Computed values

According to DFT (PBEsol), MoNiCuAl (space group P4mm, tetragonal) (under biaxial strain of +2% in the (100) plane) has a volume per atom of 12.9 Å³ per atom.